Calculated properties

## threefold F in HfO2, 3.2 nm on 1.3 nm of SiO2 with a dipole of +0.2 V
PBEsol results
SiO2-equivalent thickness: 2.02 nm